## N diffusion hop along the C–O–Si⁴⁺ path with C on one Si⁴⁺ site in a-SiO$_2$ (model A, across 1, ∠Si–O–Si = 119°)
HSE06 (CP2K, on relaxed structures) results
formation energy referenced to the atom in crystalline Si: 1.49 eV
energy difference for the hop (final minus initial): 0.846 eV
E$_{mig}$: 0.846 eV

## O–Si(IV)–O migration pathway of silicon at the interface between (110)-oriented silicon and SiO$_2$ (model D, around site 25, 141° and 127° Si–O–Si angles)
PET-MAD (a learned potential) results
energy difference for the hop (final minus initial): 0.631 eV
E$_{mig}$: 1.96 eV

## a Σ13(320) grain boundary in Cu with C in hole 2 and C for its roomy atom and S for its tight atom, in a 2-fold cell
r2SCAN (our DFT code, on a learned potential's structure) results
RA: 0.8915 fΩ m²

## In substituting for Si in atomic plane 3 of the interface between amorphous Ti$_{0.50}$(Si,Ge)0.50 and Si$_{0.5}$Ge$_{0.5}$ (site 2, coordinated by 2 Ge and 2 Si, sample 9)
HSE06+SOC results
segregation energy E$_{seg}$ from the bulk: -0.892 eV
change in electron Schottky barrier height: 0.522 eV

## GaH insertion into H$_3$Sn-NH$_2$
CCSD(T) (Psi4, basis: jun-cc-pV(T+d)Z) results
prereactive complex binding energy: 48.88 kJ/mol
E(TS) − E(separated reactants) for insertion: 3.36 kJ/mol
reaction energy ΔE: -165.23 kJ/mol

## Si⁴⁺–O–Si⁴⁺ diffusion path of zinc across site 33 (Si–O–Si = 140°) in a-SiO$_2$ structure B at an applied strain of +7.0%
r2SCAN (CP2K, relaxed) results
energy difference for the hop (final minus initial): 0.0176 eV
E$_{mig}$: 2.98 eV

## C-decorated (11$\bar{2}$4) grain boundary of Ru (interstitial site no. 3)
r2SCAN (our DFT code, on a learned potential's structure, mesh ang: 32) results
segregation energy per defect: -0.328 eV

## H$_2$(H$_3$C)Si-OCF$_3$ (COF$_2$ elimination)
OrbMol (a learned potential, on PBE0 structures) results
energy barrier: 1.415 eV
energy change of the reaction: -0.007 eV